## Rb3MnO4 (space group #121), under an applied pressure of 0.5 GPa
hybrid DFT (HSE06) results
total magnetic moment per atom: 0.25 μ_B/atom

## NiAs-type PtSn
MS0 results
computed band gap Eg: 0.00 eV
experimental value: band gap 0 eV (B8_1, a metal, no gap)

## SnHg2STe2 (space group #156)
DFT-PBEsol results
remark: without LO-TO splitting
highest-frequency Γ mode without LO–TO splitting: 205 cm^-1

## Zr3SSe3Te2 (space group P3m1), -1.2% biaxial strain in the (0001) plane
r²SCAN+D3(BJ) results
atomic volume: 26.3 Å^3/atom

## In3Ga4AlAs8 (space group #6)
DFT (r2SCAN) results
atomic volume: 24.9 Å^3/atom

## Ta2PdSb3 (space group #115)
DFT-PBEsol results
bulk modulus B0: 147 GPa

## CaCu6Ge2 (space group #123)
LAK results
density of states within about 0.2 eV of the Fermi energy: 0.267 states/eV per atom

## PbNiPt2O6 (space group Cmmm)
DFT (LDA) results
density of states within about 0.2 eV of the Fermi energy: 0.531 states/eV per atom